Computed values

We ran r2SCAN+rVV10 on RbHgPaCl₆ (P-31c) and found that its field gradient Vzz (Cl) is 3.61 ×10²¹ V/m², its field gradient's asymmetry (Cl) is 0.37, its quadrupole coupling size (Cl) is 7.13 MHz and its highest NQR line (Cl) is 3.65 MHz.